UNpO4 (R-3m) by r²SCAN+U → magnetic moment on the uranium atom 1.69 μ_B, magnetic moment on the neptunium atom 2.72 μ_B
Mg3PdGa (Pmmn) by r2SCAN meta-GGA → optical dielectric constant (real part, 633 nm) -16, imaginary part of the relative permittivity at 633 nm 24
LaAuO3 (Pbcm) by r2SCAN meta-GGA → single-crystal elastic constant C44 61.3 GPa, single-crystal elastic constant C55 41.1 GPa, single-crystal elastic constant C66 46.9 GPa
BaCu2HfS4 (I222) by r2SCAN meta-GGA → Cu–S nearest-neighbor distance 2.18 Å, Hf–S nearest-neighbor distance 2.40 Å, Ba–S nearest-neighbor distance 3.29 Å
Ba3MnSn2O9 (P-3m1) by r²SCAN+U shifted to the HSE06 gap → long-wavelength limit of the optical refractive index n_∞ 2.23, ε_∞ 4.97, index of refraction at 589 nm 2.38, long-wavelength birefringence 0.005, optical anisotropy Δn (589 nm) 0.019, direct optical absorption onset E_onset at 1 μm⁻¹ 2.68 eV
Rb2CoF5 (Pmmm) by r²SCAN+U → per-atom electron population of the occupied Rb(4p) states 6.0, DOS-weighted average of E − E_VBM over occupied Rb 4p states -7.61 eV, per-atom electron population of the occupied Co(3d) states 6.6, DOS-weighted average of E − E_VBM over occupied Co 3d states -4.35 eV, per-atom electron population of the occupied F(2p) states 5.7, DOS-weighted average of E − E_VBM over occupied F 2p states -2.01 eV
ScMg3Zn8 (R3m) by r2SCAN meta-GGA → R(450 nm) 73 %, R(550 nm) 69 %, R(633 nm) 70 %, R(650 nm) 70 %
Sn4AsTeSe2 (P2/m), 119Sn Mössbauer resonance by r²SCAN+rVV10 → site-averaged isomer shift δ_IS (CaSnO3 or SnO2 reference) 3.27 mm/s
Li2Ti2RhIrGa2 (P-4m2) by r2SCAN meta-GGA → D(E_F) with spin-orbit interaction 0.72 per eV per atom
Cs4PoS (P4/mmm) by r²SCAN with spin–orbit coupling → spin splitting of the valence band 0.00 meV, valence-band spin-splitting constant 0.00 eV Å, conduction-electron spin splitting 0.00 meV, coefficient α of the linear-in-k spin splitting in the conduction band 0.00 eV Å
SrSnN (P4/nmm) by r2SCAN meta-GGA → N(E_F) 0.18 per eV per atom
Sr2Pd4Bi3 (Cmce) by r2SCAN meta-GGA → 4d-projected local density of states at the Fermi level per eV per strontium atom 0.20, 4d-projected local density of states at the Fermi level per eV per palladium atom 0.23, 6s-projected local density of states at the Fermi level per eV per bismuth atom 0.044, 6p-projected local density of states at the Fermi level per eV per bismuth atom 0.42
Ta5W3 (Cmmm) by r2SCAN meta-GGA → cell volume per atom 17 A^3/atom
K2Cd(SeO3)2 (R-3m) by r2SCAN meta-GGA → electric field gradient V_zz at K -0.29 ×10²¹ V/m², EFG asymmetry parameter η at the K site 0.00, absolute value of the nuclear quadrupole coupling constant of potassium 0.426 MHz, maximum potassium nuclear quadrupole resonance (NQR) frequency 0.213 MHz, electric field gradient V_zz at Cd -3.19 ×10²¹ V/m², EFG asymmetry parameter η at the Cd site 0.00
CsCaI2Cl (P4/mmm) by r²SCAN+rVV10 → Ca–Cl nearest-neighbor distance 2.65 Å, Ca–I nearest-neighbor distance 3.09 Å, Cs–I nearest-neighbor distance 4.07 Å
Mg2CuZn2 (Pmmn) by r2SCAN meta-GGA → electric field gradient V_zz at Cu 1.88 ×10²¹ V/m², EFG asymmetry parameter η at the Cu site 0.61, absolute value of the nuclear quadrupole coupling constant of copper 9.98 MHz, maximum copper nuclear quadrupole resonance (NQR) frequency 5.29 MHz